HfTa5C5 (#12), dilute Y impurity by r²SCAN -> E_sol(Y) 0.13 eV, yttrium solution energy E_sol at saturation 0.48 eV, volume change per Y solute atom 8.4 Å^3
ZrTi2O6 (#1) by DD-RSH-CAM with spin-orbit coupling -> calculated DD-RSH-CAM minimum direct gap minus fundamental gap 0.02 eV
Mg3MnO4 (#12) by r²SCAN+U -> calculated E_gap 3.21 eV
MgMo2O4 (#227), element: Mo by PBEsol+U+V -> mean U_LR 4.28 eV, linear-response inter-site V averaged over the ligands 0.83 eV, PBEsol+U+V d-orbital weight at the VBM 62 %
Mg5Se4S (#36), (150)-oriented surface by r²SCAN -> γ_surf 0.52 J m-2
Na6PdSn2 (R-3m), (11-26) surface by r²SCAN -> electron work function 2.57 eV
ScSb3Te6 (#166), neutral vacant Sc site, Sc-rich by r²SCAN+rVV10 -> ΔE_f 4.57 eV
Sr3CuAg2 (#63) by r²SCAN+rVV10 -> mean surface energy of the equilibrium morphology 0.63 J m-2, area fraction of the dominant facet family in the Wulff shape 37 %, equilibrium crystal shape (ECS) flatness 1.251, elongation of the Wulff polyhedron 1.01, ECS sphericity 0.92, 5 nm particle formation energy -0.015 eV atom⁻¹
PdCuZn3 (#107) by r²SCAN -> net spin moment 0.00 μB/atom
YAg2 (#139) by r²SCAN -> V/N 21.2 Å3/atom
Bi2SnTe4 (#166) by HSE06+D3 -> calculated E_gap 0.62 eV
Mg4HgS5 (#160) by HSE06 -> calculated smallest direct band-gap energy E_g,dir 2.28 eV